Calculated properties

| Formula | Space group | Case | Functional | Remark | Result |
|---|---|---|---|---|---|
| Ni2B | Fm-3m | (110) surface, 8.5 Å film | vdW-DF2 | - | density of electronic states g(E) within roughly 0.2 eV on either side of the Fermi level 0.396 states/eV per atom |
| Co1 Mn1 Te2 | P4̄m2 | sheet, 1 layer | rVV10 | - | density of electronic states g(E) within roughly 0.2 eV on either side of the Fermi level 0.733 states/eV per atom |
| Au4 Mg1 Y1 Zn2(112̄0) | R3̄m | 9.0 Å film | GGA-PBEsol | - | density of electronic states g(E) within roughly 0.2 eV on either side of the Fermi level 0.459 states/eV per atom |
| Ta1 W6(101̄0) | R3̄ | 10.3 Å film | r²SCAN | - | density of electronic states g(E) within roughly 0.2 eV on either side of the Fermi level 0.632 states/eV per atom |
| Ca2 Cu1 La1(110) | P4mm | 7.6 Å film | GGA-PBEsol | - | density of electronic states g(E) within roughly 0.2 eV on either side of the Fermi level 1.192 states/eV per atom |
| B4 Sc1 V1(112̄0) | P6/mmm | 7.6 Å film | GGA-PBEsol | - | density of electronic states g(E) within roughly 0.2 eV on either side of the Fermi level 0.355 states/eV per atom |
| Mo5 Nb4 Ti1 | P4/mmm | - | HISS | - | density of electronic states g(E) within roughly 0.2 eV on either side of the Fermi level 0.762 states/eV per atom |
| Zr2InN | R-3m | (11-20) surface, 4.9 Å film | HSE12s | - | density of electronic states g(E) within roughly 0.2 eV on either side of the Fermi level 0.418 states/eV per atom |
| Al5 Sc2 Zr1(100) | I4/mmm | 4.1 Å film | mBEEF | - | density of electronic states g(E) within roughly 0.2 eV on either side of the Fermi level 0.693 states/eV per atom |
| Hf1 Mg1 Sc1(100) | P4/nmm | 9.5 Å film | HSE | - | density of electronic states g(E) within roughly 0.2 eV on either side of the Fermi level 0.763 states/eV per atom |
| Ag1 Al1 Y1(112̄0) | P6̄m2 | 11.4 Å film | HSE12s | doubtful: the cells may differ in a second way, such as a distortion that only some of them made, so their differences needn't come from the stated change | density of electronic states g(E) within roughly 0.2 eV on either side of the Fermi level 0.560 states/eV per atom |
| MgSc2Hf | R-3m | - | r²SCAN | - | density of electronic states g(E) within roughly 0.2 eV on either side of the Fermi level 1.211 states/eV per atom; average Fermi velocity 1.956 10⁵ m/s |
| Ba2 Sb4 Sn2 Sr1 | C2/m | - | SG4 | - | density of electronic states g(E) within roughly 0.2 eV on either side of the Fermi level 0.282 states/eV per atom |
| Fe1 Ir2 Rh1 | I4/mmm | - | HSE03 | - | density of electronic states g(E) within roughly 0.2 eV on either side of the Fermi level 0.577 states/eV per atom; spin polarisation in the vicinity of the Fermi level -8.23 %; maximum site-projected spin moment 3.556 Bohr magnetons |
| Cu2 Ni1 Ti1 | - | (001) film, about 10 Å thick ({001} on the underlying tetragonal axes) | optB86b-vdW | - | density of electronic states g(E) within roughly 0.2 eV on either side of the Fermi level 0.676 states/eV per atom |
| Au1 Ga1 Zn2 | - | (110) film, about 7 Å thick | GGA-PBEsol | - | density of electronic states g(E) within roughly 0.2 eV on either side of the Fermi level 0.269 states/eV per atom |